DFT results

With a collision-limit estimate on PBE0-D3(BJ), we obtain for the gas-phase reaction WO2I2 → WOI2 + O (remark: not checked against measurements) a maximum possible log10 k∞ at 200 °C, k∞ in s⁻¹ of -53.9, a maximum possible log10 k∞ at 300 °C, k∞ in s⁻¹ of -41.4 and a maximum possible log10 k∞ at 400 °C, k∞ in s⁻¹ of -32.6.

Calculations on the gas-phase reaction TaF(OH)4 → Ta(OH)4 + F with a collision-limit estimate on PBE0-D3(BJ) (remark: not checked against measurements) yield a maximum possible log10 k∞ at 200 °C, k∞ in s⁻¹ of -46.3, a maximum possible log10 k∞ at 300 °C, k∞ in s⁻¹ of -35.0 and a maximum possible log10 k∞ at 400 °C, k∞ in s⁻¹ of -27.1.

With a collision-limit estimate on CCSD(T)//PBE0-D3(BJ), we obtain for the gas-phase reaction ZnMe(OSiMe3) → ZnMe + OSiMe3 (remark: not checked against measurements) a maximum possible log10 k∞ at 200 °C, k∞ in s⁻¹ of -34.4, a maximum possible log10 k∞ at 300 °C, k∞ in s⁻¹ of -25.3 and a maximum possible log10 k∞ at 400 °C, k∞ in s⁻¹ of -18.8.

With a collision-limit estimate on ωB97M-V//PBE0-D3(BJ), we obtain for the gas-phase reaction TaOCl3 → TaOCl2 + Cl (remark: not checked against measurements) a maximum possible log10 k∞ at 200 °C, k∞ in s⁻¹ of -34.1, a maximum possible log10 k∞ at 300 °C, k∞ in s⁻¹ of -25.2 and a maximum possible log10 k∞ at 400 °C, k∞ in s⁻¹ of -18.9.

With a collision-limit estimate on ωB97M(2)//PBE0-D3(BJ), we obtain for the gas-phase reaction SiF3(NEt2) → SiF3 + NEt2 (remark: not checked against measurements) a maximum possible log10 k∞ at 200 °C, k∞ in s⁻¹ of -29.4, a maximum possible log10 k∞ at 300 °C, k∞ in s⁻¹ of -20.9 and a maximum possible log10 k∞ at 400 °C, k∞ in s⁻¹ of -14.9.

Calculations on the gas-phase reaction Bi(NiPr2)3 → Bi(NiPr2)2 + NiPr2 with a collision-limit estimate on PBE0-D3(BJ) (remark: not checked against measurements) yield a maximum possible log10 k∞ at 200 °C, k∞ in s⁻¹ of 5.4, a maximum possible log10 k∞ at 300 °C, k∞ in s⁻¹ of 8.2 and a maximum possible log10 k∞ at 400 °C, k∞ in s⁻¹ of 10.2.

Calculations on the gas-phase reaction PH2(NMe2) → PH2 + NMe2 with a collision-limit estimate on r2SCAN-D4//PBE0-D3(BJ) (remark: not checked against measurements) yield a maximum possible log10 k∞ at 200 °C, k∞ in s⁻¹ of -8.4, a maximum possible log10 k∞ at 300 °C, k∞ in s⁻¹ of -3.7 and a maximum possible log10 k∞ at 400 °C, k∞ in s⁻¹ of -0.4.

With a collision-limit estimate on ωB97M(2)//PBE0-D3(BJ), we obtain for the gas-phase reaction SnHI3 → SnI3 + H (remark: not checked against measurements) a maximum possible log10 k∞ at 200 °C, k∞ in s⁻¹ of -13.1, a maximum possible log10 k∞ at 300 °C, k∞ in s⁻¹ of -7.9 and a maximum possible log10 k∞ at 400 °C, k∞ in s⁻¹ of -4.2.

With a collision-limit estimate on r2SCAN-D4//PBE0-D3(BJ), we obtain for the gas-phase reaction [GaMe2(NMe2)]2 → 2 GaMe2(NMe2) (remark: not checked against measurements) a maximum possible log10 k∞ at 200 °C, k∞ in s⁻¹ of 0.5, a maximum possible log10 k∞ at 300 °C, k∞ in s⁻¹ of 3.9 and a maximum possible log10 k∞ at 400 °C, k∞ in s⁻¹ of 6.2.

Calculations on the gas-phase reaction Ir(EtCp)(CO)2 → Ir(CO)2 + EtCp with a collision-limit estimate on r2SCAN-D4//PBE0-D3(BJ) (remark: not checked against measurements; spin-orbit coupling is treated only roughly) yield a maximum possible log10 k∞ at 200 °C, k∞ in s⁻¹ of -22.6, a maximum possible log10 k∞ at 300 °C, k∞ in s⁻¹ of -15.2 and a maximum possible log10 k∞ at 400 °C, k∞ in s⁻¹ of -10.1.

With a collision-limit estimate on PBE0-D3(BJ), we obtain for the gas-phase reaction MnCp(vtms)(CO)2 → MnCp(CO)2 + SiMe3(vinyl) (vtms: vinyltrimethylsilane) (remark: not checked against measurements; a ground state's spin is unsure) a maximum possible log10 k∞ at 200 °C, k∞ in s⁻¹ of 8.2, a maximum possible log10 k∞ at 300 °C, k∞ in s⁻¹ of 10.5 and a maximum possible log10 k∞ at 400 °C, k∞ in s⁻¹ of 12.1.

With a collision-limit estimate on ωB97M-V//PBE0-D3(BJ), we obtain for the gas-phase reaction ZnMe(NHEt) → ZnMe + NHEt (remark: not checked against measurements) a maximum possible log10 k∞ at 200 °C, k∞ in s⁻¹ of -17.4, a maximum possible log10 k∞ at 300 °C, k∞ in s⁻¹ of -11.2 and a maximum possible log10 k∞ at 400 °C, k∞ in s⁻¹ of -6.8.

With a collision-limit estimate on ωB97M(2)//PBE0-D3(BJ), we obtain for the gas-phase reaction ZnMe(OEt) → Zn(OEt) + Me (remark: not checked against measurements) a maximum possible log10 k∞ at 200 °C, k∞ in s⁻¹ of -17.8, a maximum possible log10 k∞ at 300 °C, k∞ in s⁻¹ of -11.6 and a maximum possible log10 k∞ at 400 °C, k∞ in s⁻¹ of -7.2.

Calculations on the gas-phase reaction MoH5 → MoH4 + H with a collision-limit estimate on CCSD(T)//PBE0-D3(BJ) (remark: not checked against measurements) yield a maximum possible log10 k∞ at 200 °C, k∞ in s⁻¹ of -8.4, a maximum possible log10 k∞ at 300 °C, k∞ in s⁻¹ of -4.2 and a maximum possible log10 k∞ at 400 °C, k∞ in s⁻¹ of -1.3.

With a collision-limit estimate on r2SCAN-D4//PBE0-D3(BJ), we obtain for the gas-phase reaction Zr(NMe2)3(OMe) → Zr(NMe2)2(OMe) + NMe2 (remark: not checked against measurements) a maximum possible log10 k∞ at 200 °C, k∞ in s⁻¹ of -17.4, a maximum possible log10 k∞ at 300 °C, k∞ in s⁻¹ of -10.9 and a maximum possible log10 k∞ at 400 °C, k∞ in s⁻¹ of -6.3.

Calculations on the gas-phase reaction GaHEt2 → GaEt2 + H with a collision-limit estimate on r2SCAN-D4//PBE0-D3(BJ) (remark: not checked against measurements) yield a maximum possible log10 k∞ at 200 °C, k∞ in s⁻¹ of -19.5, a maximum possible log10 k∞ at 300 °C, k∞ in s⁻¹ of -13.2 and a maximum possible log10 k∞ at 400 °C, k∞ in s⁻¹ of -8.8.

With a collision-limit estimate on r2SCAN-D4//PBE0-D3(BJ), we obtain for the gas-phase reaction Cr(vtms)(CO)5 → Cr(CO)5 + SiMe3(vinyl) (vtms: vinyltrimethylsilane) (remark: not checked against measurements) a maximum possible log10 k∞ at 200 °C, k∞ in s⁻¹ of 6.6, a maximum possible log10 k∞ at 300 °C, k∞ in s⁻¹ of 8.9 and a maximum possible log10 k∞ at 400 °C, k∞ in s⁻¹ of 10.5.

Calculations on the gas-phase reaction BCl2(NEtMe) → BCl2 + NEtMe with a collision-limit estimate on CCSD(T)//PBE0-D3(BJ) (remark: not checked against measurements) yield a maximum possible log10 k∞ at 200 °C, k∞ in s⁻¹ of -37.8, a maximum possible log10 k∞ at 300 °C, k∞ in s⁻¹ of -27.7 and a maximum possible log10 k∞ at 400 °C, k∞ in s⁻¹ of -20.7.

With a collision-limit estimate on PBE0-D3(BJ), we obtain for the gas-phase reaction ZnMe(NHiPr) → ZnMe + NHiPr (remark: not checked against measurements) a maximum possible log10 k∞ at 200 °C, k∞ in s⁻¹ of -16.2, a maximum possible log10 k∞ at 300 °C, k∞ in s⁻¹ of -10.1 and a maximum possible log10 k∞ at 400 °C, k∞ in s⁻¹ of -5.9.

Calculations on the gas-phase reaction P(OMe)3 → P(OMe)2 + OMe with a collision-limit estimate on PBE0-D3(BJ) (remark: not checked against measurements) yield a maximum possible log10 k∞ at 200 °C, k∞ in s⁻¹ of -20.6, a maximum possible log10 k∞ at 300 °C, k∞ in s⁻¹ of -13.7 and a maximum possible log10 k∞ at 400 °C, k∞ in s⁻¹ of -8.8.

Calculations on the gas-phase reaction NbF4(OMe) → NbF4 + OMe with a collision-limit estimate on r2SCAN-D4//PBE0-D3(BJ) (remark: not checked against measurements) yield a maximum possible log10 k∞ at 200 °C, k∞ in s⁻¹ of -22.7, a maximum possible log10 k∞ at 300 °C, k∞ in s⁻¹ of -15.3 and a maximum possible log10 k∞ at 400 °C, k∞ in s⁻¹ of -10.2.

With a collision-limit estimate on ωB97M-V//PBE0-D3(BJ), we obtain for the gas-phase reaction [LiH]2 → 2 LiH (remark: not checked against measurements) a maximum possible log10 k∞ at 200 °C, k∞ in s⁻¹ of -4.4, a maximum possible log10 k∞ at 300 °C, k∞ in s⁻¹ of -0.8 and a maximum possible log10 k∞ at 400 °C, k∞ in s⁻¹ of 1.7.

Calculations on the gas-phase reaction AsMe2(iBu) → AsMe2 + iBu with a collision-limit estimate on r2SCAN-D4//PBE0-D3(BJ) (remark: not checked against measurements) yield a maximum possible log10 k∞ at 200 °C, k∞ in s⁻¹ of -6.4, a maximum possible log10 k∞ at 300 °C, k∞ in s⁻¹ of -1.8 and a maximum possible log10 k∞ at 400 °C, k∞ in s⁻¹ of 1.4.

Calculations on the gas-phase reaction SbH2(NEt2) → SbH2 + NEt2 with a collision-limit estimate on PBE0-D3(BJ) (remark: not checked against measurements) yield a maximum possible log10 k∞ at 200 °C, k∞ in s⁻¹ of -2.0, a maximum possible log10 k∞ at 300 °C, k∞ in s⁻¹ of 1.6 and a maximum possible log10 k∞ at 400 °C, k∞ in s⁻¹ of 4.0.